An O atom (bonded to 3 Ga; 3.38 Å from the defect) at an O vacancy (charge +2; the missing O was bonded to 3 Ga; nearest metals Ga at 1.9 Å, Ga at 2.8 Å, Ga at 2.9 Å, Ga at 3.1 Å and Ga at 3.6 Å) in amorphous GaZnO_x (Ga/Zn = 5/1) was studied in LAK on r²SCAN geometries (remark: such values missed their lab check; a learned potential made the glass; includes a lasting rearrangement of the glass), where its electric quadrupole coupling constant C_Q of the O-17 nucleus equals 5.26 MHz.

Within r²SCAN, an O atom (bonded to 4 In; 3.90 Å from the defect) at interstitial H (charge +1; as a hydroxyl; nearest metals In at 2.6 Å, In at 2.6 Å, In at 2.6 Å, In at 2.7 Å and In at 2.8 Å) in In<sub>2</sub>O<sub>3</sub> in the amorphous state (remark: such values missed their lab check; a learned potential made the glass) is found to have an electric quadrupole coupling constant C_Q of the O-17 nucleus of -2.00 MHz and a quadrupolar asymmetry of 0.75.

An O atom (bonded to 3 Ga; 2.83 Å from the defect) at an O vacancy holding two H (charge +2; as one H on metal and a hydroxyl; the missing O was bonded to 3 Ga; nearest metals Ga at 1.9 Å, Ga at 1.9 Å, Ga at 3.1 Å, Ga at 3.8 Å and Ga at 3.9 Å) in amorphous In-Ga oxide (In:Ga = 1:5) was studied in HSE06 on r²SCAN geometries (remark: such values missed their lab check; a learned potential made the glass), where its electric quadrupole coupling constant C_Q of the O-17 nucleus equals 3.94 MHz.

Within r²SCAN, an O atom (bonded to 3 Ga; to 3 Ga and 1 Zn without the defect; 3.50 Å from the defect) at an O vacancy (charge +2; the missing O was bonded to 3 Ga; nearest metals Ga at 2.5 Å, Ga at 3.3 Å, Zn at 3.3 Å, Zn at 3.4 Å and Ga at 3.5 Å) in amorphous GaZnO_x (Ga/Zn = 2/1) (remark: such values missed their lab check; a learned potential made the glass; includes a lasting rearrangement of the glass) is found to have an electric quadrupole coupling constant C_Q of the O-17 nucleus of 4.52 MHz and a quadrupolar asymmetry of 0.62.

An O atom (bonded to 1 In and 3 Ga at 1.88 to 2.33 Å) in amorphous InGaO_x (In/Ga = 1/2) (defect-free, melt-quenched sample 3) was studied in HSE06 on r²SCAN geometries (remark: such values missed their lab check; a learned potential made the glass), where its electric quadrupole coupling constant C_Q of the O-17 nucleus equals 2.04 MHz.

Within HSE06 on r²SCAN geometries, an O atom (bonded to 2 In and 2 Zn; 3.57 Å from the defect) at interstitial H (charge +1; as a hydroxyl; nearest metals Zn at 2.3 Å, Zn at 2.4 Å, Zn at 2.8 Å, Zn at 2.8 Å and Zn at 2.8 Å) in amorphous InZnO_x (In/Zn = 1/5) (remark: such values missed their lab check; a learned potential made the glass) is found to have an electric quadrupole coupling constant C_Q of the O-17 nucleus of 2.01 MHz.

An O atom (bonded to 1 Ga and 3 Zn; 1.93 Å from the defect) at an O vacancy (charge +2; the missing O was bonded to 1 Ga and 2 Zn; nearest metals Zn at 1.9 Å, Ga at 2.4 Å, Zn at 2.4 Å, Ga at 2.7 Å and Zn at 2.8 Å) in amorphous Ga-Zn oxide (Ga:Zn = 1:1) was studied in LAK on r²SCAN geometries (remark: such values missed their lab check; a learned potential made the glass), where its electric quadrupole coupling constant C_Q of the O-17 nucleus equals 2.27 MHz.

An O atom (bonded to 1 In, 2 Ga and 1 Zn; 3.63 Å from the defect) at an O vacancy (charge +2; the missing O was bonded to 1 In, 1 Ga and 1 Zn; nearest metals Zn at 2.3 Å, In at 2.4 Å, Ga at 2.6 Å, In at 3.0 Å and In at 3.2 Å) in In-Ga-Zn oxide (amorphous, 2:3:1 metal atomic ratio) was studied in r²SCAN (remark: such values missed their lab check; a learned potential made the glass; includes a lasting rearrangement of the glass), where its electric quadrupole coupling constant C_Q of the O-17 nucleus equals 3.77 MHz and its quadrupolar asymmetry equals 0.42.

Within HSE06 on r²SCAN geometries, an O atom (bonded to 3 Ga and 1 Zn; 2.91 Å from the defect) at interstitial H (charge -1; as a hydroxyl; nearest metals Ga at 2.3 Å, Ga at 2.5 Å, Ga at 2.5 Å, Ga at 2.9 Å and In at 3.3 Å) in In-Ga-Zn oxide (amorphous, 1:4:1 metal atomic ratio) (remark: such values missed their lab check; a learned potential made the glass; metals trap two of the electrons, and in HSE06 such forms are almost never as stable as charge +1; includes a lasting rearrangement of the glass) is found to have an electric quadrupole coupling constant C_Q of the O-17 nucleus of -2.43 MHz.

An O atom (of a hydroxyl; neighbours Ga at 1.92 Å (which has 4 O), Zn at 2.11 Å (5 O), Zn at 2.19 Å (4 O); H at 0.987 Å; 0.99 Å from the defect) at interstitial H (charge -1; as a hydroxyl; nearest metals Ga at 2.5 Å, Zn at 2.6 Å, Zn at 2.6 Å, Zn at 2.9 Å and Ga at 2.9 Å) in In-Ga-Zn oxide (amorphous, 1:1:4 metal atomic ratio) was studied in r²SCAN (remark: such values missed their lab check; a learned potential made the glass; it may ionize in a larger cell; metals trap two of the electrons, and in HSE06 such forms are almost never as stable as charge +1), where its electric quadrupole coupling constant C_Q of the O-17 nucleus equals -5.10 MHz and its quadrupolar asymmetry equals 0.74.

An O atom (bonded to 3 In and 1 Ga; 3.99 Å from the defect) at an O vacancy holding two H (charge 0; as two H on metals; the missing O was bonded to 1 In, 1 Ga and 1 Zn; nearest metals Zn at 1.8 Å, Ga at 2.1 Å, In at 2.6 Å, Ga at 3.1 Å and Ga at 3.2 Å) in amorphous In-Ga-Zn oxide (In:Ga:Zn = 1:2:1) was studied in LAK on r²SCAN geometries (remark: such values missed their lab check; a learned potential made the glass), where its electric quadrupole coupling constant C_Q of the O-17 nucleus equals 2.92 MHz.

Within HSE06 on r²SCAN geometries, an O atom (bonded to 3 Ga at 1.83 to 1.98 Å) in amorphous Ga2O3 (defect-free, quenched sample 7) (remark: such values missed their lab check; a learned potential made the glass) is found to have an electric quadrupole coupling constant C_Q of the O-17 nucleus of 4.90 MHz.

An O atom (bonded to 2 In and 1 Ga at 1.82 to 2.09 Å) in amorphous In-Ga oxide (In:Ga = 1:1) (defect-free, quenched sample 8) was studied in r²SCAN (remark: such values missed their lab check; a learned potential made the glass), where its electric quadrupole coupling constant C_Q of the O-17 nucleus equals 4.89 MHz and its quadrupolar asymmetry equals 0.75.

Within LAK on r²SCAN geometries, an O atom (of a hydroxyl; neighbours In at 2.28 Å (which has 6 O), In at 2.29 Å (6 O), In at 2.45 Å (6 O); H at 0.996 Å; 1.0 Å from the defect) at interstitial H (charge -1; as a hydroxyl; nearest metals In at 2.6 Å, In at 2.8 Å, In at 2.8 Å, In at 2.8 Å and In at 2.8 Å) in amorphous In-Zn oxide (In:Zn = 5:1) (remark: such values missed their lab check; a learned potential made the glass; it may ionize in a larger cell; metals trap two of the electrons, and in HSE06 such forms are almost never as stable as charge +1; includes a lasting rearrangement of the glass) is found to have an electric quadrupole coupling constant C_Q of the O-17 nucleus of -3.60 MHz and a quadrupolar asymmetry of 0.38.

Within LAK on r²SCAN geometries, an O atom (bonded to 2 In and 2 Zn; 2.88 Å from the defect) at an O vacancy holding one H (charge +1; as H on metal; the missing O was bonded to 3 In and 1 Zn; nearest metals In at 2.0 Å, Zn at 2.2 Å, In at 2.2 Å, In at 2.7 Å and Zn at 3.3 Å) in amorphous InZnO_x (In/Zn = 2/1) (remark: such values missed their lab check; a learned potential made the glass) is found to have an electric quadrupole coupling constant C_Q of the O-17 nucleus of 3.04 MHz.

Within r²SCAN, an O atom (bonded to 1 In and 3 Zn; 2.86 Å from the defect) at interstitial H (charge -1; as H on metal; nearest metals Zn at 1.5 Å, Zn at 1.8 Å, Zn at 2.1 Å, Zn at 2.7 Å and Zn at 3.1 Å) in amorphous InZnO_x (In/Zn = 1/3) (remark: such values missed their lab check; a learned potential made the glass; usually not the lowest form at this charge) is found to have an electric quadrupole coupling constant C_Q of the O-17 nucleus of -2.02 MHz and a quadrupolar asymmetry of 0.86.

An O atom (bonded to 4 Zn; 3.44 Å from the defect) at an O vacancy holding one H (charge -1; as H on metal; the missing O was bonded to 3 Zn; nearest metals Zn at 1.7 Å, Zn at 1.7 Å, Zn at 2.8 Å, Zn at 3.1 Å and In at 3.1 Å) in amorphous In-Zn oxide (In:Zn = 1:2) was studied in r²SCAN (remark: such values missed their lab check; a learned potential made the glass; it may ionize in a larger cell; metals trap two of the electrons, and in HSE06 such forms are almost never as stable as charge +1; includes a lasting rearrangement of the glass), where its electric quadrupole coupling constant C_Q of the O-17 nucleus equals 2.04 MHz and its quadrupolar asymmetry equals 0.84.

An O atom (bonded to 3 In and 1 Ga; 2.46 Å from the defect) at an O vacancy (charge +2; the missing O was bonded to 1 In, 1 Ga and 2 Zn; nearest metals Ga at 2.3 Å, Zn at 2.3 Å, Zn at 2.5 Å, In at 2.6 Å and Zn at 3.1 Å) in In-Ga-Zn oxide (amorphous, 3:2:1 metal atomic ratio) was studied in HSE06 on r²SCAN geometries (remark: such values missed their lab check; a learned potential made the glass; the sign means little, as η is near 1), where its electric quadrupole coupling constant C_Q of the O-17 nucleus equals 3.51 MHz.

An O atom (bonded to 3 In and 1 Ga; 3.99 Å from the defect) at interstitial H (charge +1; as a hydroxyl; nearest metals Ga at 2.5 Å, In at 2.5 Å, Ga at 2.7 Å, In at 2.7 Å and Ga at 3.0 Å) in amorphous InGaO_x (In/Ga = 3/1) was studied in LAK on r²SCAN geometries (remark: such values missed their lab check; a learned potential made the glass; includes a lasting rearrangement of the glass), where its electric quadrupole coupling constant C_Q of the O-17 nucleus equals 2.22 MHz.

Within HSE06 on r²SCAN geometries, an O atom (bonded to 1 In and 2 Zn at 1.87 to 2.11 Å) in amorphous In-Zn oxide (In:Zn = 1:1) (defect-free, quenched sample 5) (remark: such values missed their lab check; a learned potential made the glass) is found to have an electric quadrupole coupling constant C_Q of the O-17 nucleus of 5.27 MHz.